First-principles data

At the HISS+SOC level, Ga$_{8}$P$_{4}$As$_{3}$Sb (P3m1, no. 156) shows a cell volume per atom of 21.9 Å³/atom. At the DFT-PBEsol level, NbVAl (Imma) shows a cell volume per atom of 15.2 Å³/atom. According to PET-OMat-S (machine-learned potential), Fe$_{3}$Ni$_{3}$Sb$_{2}$As (P$\bar{6}$, no. 174) (remark: not the ground state) has a cell volume per atom of 14.8 Å³/atom. According to SOGGA, Sc$_{3}$GaN$_{4}$ (Cmmm, no. 65) (under biaxial strain of -0.5% in the (010) plane) has a cell volume per atom of 10.7 Å³/atom. At the PET-OMat-S (machine-learned potential) level, SnGeO$_{4}$ (Pmn2$_{1}$, no. 31) shows a cell volume per atom of 11.2 Å³/atom. At the r2SCAN+D3(BJ) level, HfS3 (P21/m) (+2% uniaxial strain along [100]) shows a cell volume per atom of 20.7 Å³/atom. At the DFT (r2SCAN) level, BaSrY$_{4}$O$_{8}$ (F$\bar{4}$3m, no. 216) shows a cell volume per atom of 17.2 Å³/atom. At the HISS level, FeCuB$_{2}$ (Imm2, no. 44) (remark: doubtful: a missing or small moment may come from starting with too little spin, or none) shows a cell volume per atom of 8.8 Å³/atom. At the mBEEF level, Ti2C (P-3m1) shows a cell volume per atom of 13.0 Å³/atom. At the rVV10 level, NaAlP2S6 (C2) shows a cell volume per atom of 21.3 Å³/atom. According to DFT (r2SCAN), CaPd2AsP3 (Imm2) (-1.2% biaxial strain in the (001) plane) has a cell volume per atom of 19.5 Å³/atom. At the r2SCAN+D3(BJ)-ATM level, HfTiGe$_{2}$O$_{8}$ (I$\bar{4}$, no. 82) shows a cell volume per atom of 9.8 Å³/atom.